G₀W₀@r2SCAN gives PtSiS [Pca21] an excess of the least direct gap over the band gap by G0W0 from r2SCAN of 0.50 eV. G₀W₀@r2SCAN predicts that β-PtO2 has an excess of the least direct gap over the band gap by G0W0 from r2SCAN of 0.19 eV.